Simulation summary

Calculations on an isolated pair of neutral Ne and Rh atoms (lowest electronic state found, spin-unrestricted) with scalar-relativistic r2SCAN (remark: spin-contaminated, so the true ground state's may differ) yield a 2M_S at R = 1.8 Å of 1.